First-principles data

compound  space group  case  theory  remark  result
HfPdMn  I4mm  -  PBEsol  not the ground state  mean atomic volume 16.1 Å3/atom
MnCoB2  Pmc21  at 6 GPa  PBEsol+DMFT  -  largest long-lived d-shell local moment in the paramagnetic state 0.833 μ_B; largest unscreened (instantaneous) d-shell local moment 2.054 μ_B; effective mass enhancement 1.754